According to r²SCAN, the HgZnS2 (11-20) surface (#160) (5.9 Å thick film) has an IP of 6.07 eV. According to r²SCAN, a neutral In-on-Ni antisite in LiZrNiIn (#216) (supercell size: 32 atoms) (remark: doubtful: the moment doesn't fit the electron count, so bands are partly filled on this k-mesh) has a calculated max. energy gap near EF of 0.634 eV and a calculated gap between the highest occupied and lowest unoccupied levels of 0.000 eV. At the LAK level, Ni6TiSi2Ge2 (#38) shows a N(E) within ~0.4 eV of EF of 0.535 states/eV per atom. At the LDA level, In substituting for Sn in HgSnAs2 (I-42d) (1 in 8) shows a calculated gap between the highest occupied and lowest unoccupied levels of 0.000 eV.